DFT results

Co3Cu (space group P-6m2) / WC / DOS within ~0.2 eV of E_F: 0.982 states/eV per atom / ⟨v_F⟩: 2.762 10⁵ m/s / near-E_F spin polarization: -64.30 % / largest atomic spin magnetic moment: 1.611 μB
CrVMoN3 (space group P3m1), on the lattice of CrVZrN3 / DFT-PBEsol (remark: doubtful) / DOS within ~0.2 eV of E_F: 0.649 states/eV per atom / near-E_F spin polarization: -33.16 % / largest atomic spin magnetic moment: 2.009 μB
rutile-type iridium dioxide, shear strain of +3.38% between the [100] and [001] directions / mBEEF / DOS within ~0.2 eV of E_F: 0.479 states/eV per atom / strain energy per atom: 4.748 meV/atom / shear stress τ: 4.263 GPa
CoNiCaC2 (space group I-4m2, No. 119) / HISS / DOS within ~0.2 eV of E_F: 0.280 states/eV per atom / G_H: 67.97 GPa / modulus of elasticity (Hill average): 177.6 GPa / elastic modulus C11: 343.8 GPa / elastic modulus C12: 93.60 GPa / elastic modulus C13: 69.03 GPa
La2PtCuAl4 (space group Amm2) / HSEsol / DOS within ~0.2 eV of E_F: 0.266 states/eV per atom
InS (space group I4/mmm) / DFT-PBEsol / DOS within ~0.2 eV of E_F: 0.055 states/eV per atom
Nb2VNi (space group Ama2) / OFR2 / DOS within ~0.2 eV of E_F: 1.343 states/eV per atom
CoAu2Nb (space group P4/mmm, No. 123), constrained to the NbIr2Co lattice / vdW-DF-cx / DOS within ~0.2 eV of E_F: 1.538 states/eV per atom / ⟨v_F⟩: 2.107 10⁵ m/s / largest atomic spin magnetic moment: 0.000 μB
Sr2MgSn3 (space group Cm) / r2SCAN+SOC / DOS within ~0.2 eV of E_F: 0.203 states/eV per atom
Co7Zr (space group P-6m2, No. 187) / MS-PBEl / DOS within ~0.2 eV of E_F: 0.903 states/eV per atom / near-E_F spin polarization: -62.90 % / largest atomic spin magnetic moment: 1.776 μB
AlCoIrTi (space group F-43m, No. 216) / DFT-r2SCAN / DOS within ~0.2 eV of E_F: 0.269 states/eV per atom / ⟨v_F⟩: 4.665 10⁵ m/s / near-E_F spin polarization: 99.89 % / G_H: 107.3 GPa / modulus of elasticity (Hill average): 274.9 GPa / elastic modulus C11: 308.0 GPa
Sc2FeGa4Ge2 (space group I4/mmm) / GAM / DOS within ~0.2 eV of E_F: 0.403 states/eV per atom
epsilon1-copper germanide (space group Pmmn, No. 59), +2% biaxial strain in (001), no Poisson relaxation / BEEF-vdW / DOS within ~0.2 eV of E_F: 0.272 states/eV per atom
Pb5C3Ge2 (space group P3m1, No. 156) / SCAN / DOS within ~0.2 eV of E_F: 0.281 states/eV per atom
ZrLuSi2 (space group Amm2, No. 38), constrained to the YLuSi2 lattice / DFT-r2SCAN / DOS within ~0.2 eV of E_F: 0.451 states/eV per atom / ⟨v_F⟩: 3.975 10⁵ m/s / G_H: 57.75 GPa / modulus of elasticity (Hill average): 137.9 GPa / Poisson's ratio (Hill): 0.194 / longitudinal sound speed in the polycrystalline material: 4.862 km s⁻¹
chromium aluminum carbide (space group R3m, No. 160) / r2SCAN+rVV10 / DOS within ~0.2 eV of E_F: 0.753 states/eV per atom / ⟨v_F⟩: 2.766 10⁵ m/s
Ni4Co2FeMn (space group Pmm2, No. 25) / DFT-PBEsol / DOS within ~0.2 eV of E_F: 1.005 states/eV per atom / near-E_F spin polarization: -9.03 % / largest atomic spin magnetic moment: 3.005 μB
Nb3MoRu2 (space group P4/mmm), +1.5% uniaxial strain along [001] / MS0 (remark: doubtful: the k-mesh, or the interpolation on it, may be too coarse) / DOS within ~0.2 eV of E_F: 0.698 states/eV per atom
Ti3S4Te2 (space group P-3m1), -0.75% biaxial strain in the (0001) plane / r2SCAN+D3(BJ) / DOS within ~0.2 eV of E_F: 0.351 states/eV per atom / strain energy per atom: 1.138 meV/atom / mean biaxial stress (tension positive): -1.046 GPa
Sr3C (space group Cmme, No. 67), at 2 gigapascals / r2SCAN+D3(BJ)+SOC / DOS within ~0.2 eV of E_F: 0.976 states/eV per atom
MoSi2-type AlCr2, -2% uniaxial deformation along [100] / HSE12 / DOS within ~0.2 eV of E_F: 0.387 states/eV per atom / ⟨v_F⟩: 5.659 10⁵ m/s
CdBaO2 (space group P4/mmm, No. 123) / r2SCAN+rVV10 / DOS within ~0.2 eV of E_F: 0.156 states/eV per atom / ⟨v_F⟩: 2.563 10⁵ m/s
NiPtF2 (space group R-3m, No. 166), biaxially strained by +3.6% in the (0001) plane / r2SCAN+rVV10 / DOS within ~0.2 eV of E_F: 0.713 states/eV per atom / ⟨v_F⟩: 2.746 10⁵ m/s / near-E_F spin polarization: 2.82 % / largest atomic spin magnetic moment: 1.713 μB / strain energy per atom: 23.46 meV/atom / mean biaxial stress (tension positive): 7.178 GPa
HgRbBr3 (space group Pm-3m, No. 221) / optB88-vdW / DOS within ~0.2 eV of E_F: 0.163 states/eV per atom / G_H: 10.71 GPa / modulus of elasticity (Hill average): 28.81 GPa / elastic modulus C11: 56.56 GPa / elastic modulus C12: 18.18 GPa / elastic modulus C44: 7.10 GPa